{"formula": "P on Si's site near the interface of HfO2/SiO2 on Si(001)", "case": "2.1 Å into the Si from interface 1, the upper (001) face of Si against SiO2", "xc": "HISS", "remark": "one site in one model; includes a wider rearrangement of the stack; the same calculation in HSE06 missed its lab check", "transition level above valence band of Si (+1/0) [eV]": 0.76}
{"formula": "interstitial Si near the interface of Si4O5N2 on Si(001)", "case": "4.4 Å into the amorphous Si4O5N2 from interface 1, bonded to 1 N + 1 O at charge +2, bonded to 1 H + 1 N + 1 O + 1 Si at charge 0", "xc": "HISS", "remark": "one site in one model; one charge is only metastable; the same calculation in HSE06 missed its lab check", "transition level above valence band of Si (+2/+1) [eV]": -0.58}
{"formula": "near-interface Si vacancy in Si2N2O/Si(001)", "case": "site with 4 bonded Si neighbours, 2.3 Å into Si from interface 1", "xc": "TASK", "remark": "one site in one model; a metastable level in HSE06; a nearby site is lower; a lower state of another sort isn't counted; not converged with the cell's size; the same calculation in HSE06 missed its lab check", "transition level above valence band of Si (-1/-2) [eV]": 0.99}
{"formula": "interstitial H near the interface of SiO2 on Si(001) (model 2)", "case": "7.0 Å into the Si from interface 2, bonded to 2 Si at charge +1, bonded to 1 Si at charge -1", "xc": "r2SCAN", "remark": "one site in one model; a metastable level in HSE06; the same calculation in HSE06 missed its lab check", "transition level above valence band of Si (+1/0) [eV]": 0.55}